Task: estimate the DFT-HSE06 result for a substitutional C impurity at the Al site complexed with a H interstitial (C_Al–H_i) in α-aluminum(III) oxide [R-3c] (charge +1, spin 1/2, about C1 symmetry, nucleus: Al with 6 O at 1.76 to 2.17 Å, 3.14 Å from the atom with the most spin) (remark: this charge is never the stable one; the isotropic part lacks core polarization).
Answer: aluminum-27 A-tensor principal value closest to zero 12.1 MHz, intermediate-magnitude principal component of A(²⁷Al) 12.3 MHz and largest-magnitude principal value of the ²⁷Al hyperfine tensor 16.5 MHz